First-principles data

formula & space group & system & method & E$_{surf}$ [J/m2] \\
\hline
CaMgAl2Si2N6 & P21 & (001) surface & r²SCAN & 1.94 \\